crystal  space group  case  theory  result  lab value
AgTlVF6  F-43m  neutral V vacancy, 36-atom cell, from the pure elements  PBEsol  formation energy 7.27 eV  -
Fe3Co8Pd2  C2/m  -  SevenNet-0 (machine-learned potential)  bulk modulus B 184 GPa  -
Sr3Mg2Au3Sn  Amm2  -  r2SCAN  heat of formation -0.68 eV/atom  -
V7Mo  R-3m  -  MS-PBEl  DOS within ~0.4 eV of E_F 1.467 states/eV per atom  -
Ta3W4Mo2  P-3m1  -  r2SCAN  average volume per atom 16.4 Å³/atom  -
zero-dimensional perovskite tetracesium lead hexabromide  R-3c  Cu_Pb, 1 in every 4 substituted  r2SCAN  M_tot per cell 1 μ_B; highest spin magnetic moment among all atomic sites 0.509 μ_B  -
Sr5Bi3  P63/mcm  -  PBEsol  cell parameter a 9.636 Å; c lattice constant 7.405 Å  a = 9.63, c = 7.63 Å (Mn5Si3 type, X-ray diffraction)
Sb2S3 (antimony trisulfide)  P2_1/m  sheet, 2L  r2SCAN+rVV10  E_vac − E_CBM 3.98 eV  -